Simulation summary

[r²SCAN+rVV10] W_6 cluster on the clean TaC(100) surface, most favorable stacked or standing-up configuration: minimum W-W interatomic distance in the cluster = 2.47 Å, minimum distance to surface C atoms = 2.01 Å, cluster charge by Bader (QTAIM) partitioning = 0.71 e, net spin magnetization of the cluster by Hirshfeld partitioning = 0.4 Bohr magnetons, energy to detach the cluster from the support with its shape held frozen (positive if bound) = 18.64 eV
[r²SCAN+rVV10] supported W cluster of 4 atoms on α-SiO₂(101) (cristobalite) with 4.9 single SiOH/nm², most favorable stacked or standing-up configuration (remark: may include a change of the surface itself): minimum W-W interatomic distance in the cluster = 2.33 Å, minimum distance to surface O atoms = 2.30 Å, cluster charge by Bader (QTAIM) partitioning = 0.21 e, net spin magnetization of the cluster by Hirshfeld partitioning = 0.1 Bohr magnetons, energy to detach the cluster from the support with its shape held frozen (positive if bound) = 2.34 eV
[r²SCAN+rVV10] a 5-atom W cluster on bare wurtzite ZnO(10-10), lowest heaped or upright form: minimum W-W interatomic distance in the cluster = 2.32 Å, minimum distance to surface O atoms = 2.02 Å, cluster charge by Bader (QTAIM) partitioning = 1.63 e, net spin magnetization of the cluster by Hirshfeld partitioning = 0.0 Bohr magnetons, energy to detach the cluster from the support with its shape held frozen (positive if bound) = 8.23 eV
[r²SCAN+rVV10] W6 cluster on Ru(0001), most stable isomer lying flat on the surface (remark: the program warned about an electronic state): minimum W-W interatomic distance in the cluster = 2.49 Å, minimum distance to surface Ru atoms = 2.40 Å, cluster charge by Bader (QTAIM) partitioning = 1.76 e, net spin magnetization of the cluster by Hirshfeld partitioning = 1.0 Bohr magnetons, energy to detach the cluster from the support with its shape held frozen (positive if bound) = 24.94 eV